In2GaSeS3 (P3m1), sheet, 2 layers by r2SCAN+rVV10 -> density of states within about 0.2 eV of the Fermi level 0.422 states/eV per atom
orthorhombic GaInAl₂Te₃Se (Immm), (010) face, 8.8 Å film by PBEsol -> density of states within about 0.2 eV of the Fermi level 0.419 states/eV per atom
rhombohedral ordered Sn₀.₂₅Ge₀.₇₅ (R3m) by RPBE+D3 -> density of states within about 0.2 eV of the Fermi level 0.053 states/eV per atom
orthorhombic WTaSi₄ (Cmmm) by PBE -> density of states within about 0.2 eV of the Fermi level 0.228 states/eV per atom
orthorhombic WTa₂CN₂ (Amm2), (010) face, 17.5 Å film by r2SCAN -> density of states within about 0.2 eV of the Fermi level 0.244 states/eV per atom
rhombohedral BiPbTi₂O₆ (R3), ultrathin sheet, 2 layers by r2SCAN -> density of states within about 0.2 eV of the Fermi level 0.138 states/eV per atom
orthorhombic PtHfSi₂ (Pmn2₁), (100) face, 6.2 Å film by PBE -> density of states within about 0.2 eV of the Fermi level 0.445 states/eV per atom
orthorhombic GaIn₂N₂As (Imm2), (010) face, 5.6 Å film by LDA -> density of states within about 0.2 eV of the Fermi level 0.197 states/eV per atom
trigonal WTiN (P3m1) by PBEsol -> density of states within about 0.2 eV of the Fermi level 0.401 states/eV per atom, mean Fermi velocity 5.431 10⁵ m/s, shear modulus (Hill average) 143.7 GPa, Young's modulus (Hill average) 366.9 GPa, elastic constant C11 489.9 GPa, elastic constant C12 128.2 GPa
tetragonal rutile VO₂, (100) face, 6.8 Å film by r2SCAN -> density of states within about 0.2 eV of the Fermi level 0.813 states/eV per atom
orthorhombic CoFeB (Fmmm), (110) face, 3.5 Å film by PBEsol -> density of states within about 0.2 eV of the Fermi level 0.826 states/eV per atom, spin polarisation near the Fermi level -46.47 %, largest spin moment on one atom 2.328 μB
orthorhombic PtRu₃ (Imm2) by PBEsol -> density of states within about 0.2 eV of the Fermi level 1.063 states/eV per atom, mean Fermi velocity 3.943 10⁵ m/s